At the r2SCAN, from the optical spectrum level, AsSSc₂ (space group R3̄m) (wavelength: 633, thickness: 10) shows a ħω_p (Drude) of 4.93 eV.
At the strained cells' levels (r2SCAN, without spin-orbit coupling) level, ordered CdTe₀.₂₅Se₀.₇₅ (space group P4̄3m) shows a CBM deformation potential E_def of 3.9 eV.
According to the Bethe-Salpeter equation for an X-ray absorption spectrum (on r2SCAN's bands), Ag₂HgS₃SeSi (space group Cm) has a Bethe–Salpeter S 1s photoabsorption cross section at the lowest-energy peak of 0.21 Mb.
At the r2SCAN+U level, Rb2MnO4 (space group Pnma) shows a bulk modulus K of 29 GPa.
At the DFT-r2SCAN level, GdFeO3-type BiMnO₃ shows a plasma frequency anisotropy ωp,mid/ωp,max along the principal axes of 0.95, an integrated solar absorptance A_sol of an optically flat surface of 74 %, a visible light transmittance of a film 200 nm thick of 17 %, a LSPR quality factor −ε′/ε″ (λ = 555 nm) of 0.00, a R(555 nm) of 17 % and an absolute reflectance anisotropy between polarizations at 555 nm of 2 points.
At the DFT-HSE06 level, β-Li₂O₃Sn shows a total magnetic moment per atom of 0.00 μ_B/atom.
At the an optimally tuned hybrid (PBE-based, with a spin-orbit correction) level, InLaS₃ (space group Pnma) shows a calculated optimally tuned hybrid-functional separation between the lowest direct gap and the fundamental gap of 0.22 eV.
According to DFT-r2SCAN, Ni₆O₇ (space group P1̄) (remark: the magnetic order is undecided) has a total magnetic moment per atom of 0.00 μ_B/atom.
At the DFT-r2SCAN level, Ba₂LaNbO₆ (space group C2/m) shows a theoretical density of 6.18 g cm⁻³ and a cohesive energy of 6.44 eV/atom.
At the DFT-r2SCAN level, DyTl₇ (space group Fm3̄m) (remark: 4f moments left out) shows a total magnetic moment per atom of 0.00 μ_B/atom.
According to r2SCAN+rVV10, S₆Sb₃Sc (space group R3̄) has a formation energy from the elements of -0.71 eV/atom.
At the DFT-r2SCAN level, the (101̄0) facet of AsKSn (space group P6₃mc) shows a surface energy γ of 0.46 J/m2.